First-principles data

1. Sc₂VGaN in P4/mmm, no. 123: r²SCAN main component V_zz of the EFG tensor at Sc -7.43 ×10²¹ V/m², EFG asymmetry parameter η at the Sc site 0.27, Sc NQCC (absolute value) 39.5 MHz, highest ν_NQR(Sc) 8.41 MHz, main component V_zz of the EFG tensor at V -11.4 ×10²¹ V/m², EFG asymmetry parameter η at the V site 0.00
2. MnTa₂F₁₂ in P1̄, no. 2: r2SCAN+U+rVV10 electron effective mass m* 16.00 m0
3. UV3O10 in P-1: r2SCAN+U B/G ratio 1.87, longitudinal acoustic velocity 6.03 km/s, transverse acoustic velocity 3.37 km/s, average sound velocity 3.75 km/s, Debye temperature T_D 485 K, minimum lattice thermal conductivity κ_min 1.3 W/m·K
4. Y₃Pd₄ in R3̄, no. 148: r²SCAN imaginary part of the dielectric constant due to interband transitions at 3 eV 11, imaginary part of the dielectric constant due to interband transitions at 5 eV 7.0
5. RaIr₂O₆ in P3̄1m, no. 162: HSE calculated direct band gap 1.56 eV
6. EuTiO₃Cl in C2/m, no. 12: r²SCAN bulk modulus 94 GPa
7. Zr4GaSi in P4/mcc: r²SCAN mean atoms-in-molecules (AIM) charge on Zr 0.80 e, mean atoms-in-molecules (AIM) charge on Ga -1.50 e, mean atoms-in-molecules (AIM) charge on Si -1.70 e
8. RbAgCu₂Cl₄ in I222, no. 23: r2SCAN+rVV10 volume 24.9 Å3/atom
9. Bi4As3 in R-3m: r2SCAN+rVV10 real part of the dielectric constant at a wavelength of 633 nm -38, ε″(633 nm) 22
10. PbAuCl₃ in P2₁/c, no. 14: r2SCAN+rVV10 Pb 6s electron count per atom (filled states) 2.0, Pb 6s-band center vs. VBM (occupied states) -6.58 eV, Pb 6p electron count per atom (filled states) 1.3, Au 5d electron count per atom (filled states) 9.6, Au 5d-band center vs. VBM (occupied states) -2.23 eV, Cl 3p electron count per atom (filled states) 5.4
11. Rh₂IrZn₅ in I4/mmm, no. 139: r²SCAN free-carrier plasma energy without interband screening 4.60 eV, lowest unscreened intraband plasma energy over electric-field directions 4.13 eV, lowest volume plasmon energy E_p 13.43 eV, −ε′/ε″ (633 nm) 0.15, solar absorptance of an opaque sample 38 %, visible transmittance T_vis at a film thickness of 10 nm 23 %
12. Sr₂SnSeS₃ in Ama2, no. 40: r2SCAN+rVV10 conduction-band effective mass along c 0.46 m0, electron effective mass m_e* along the b direction 0.54 m0, m_e*[100] 0.57 m0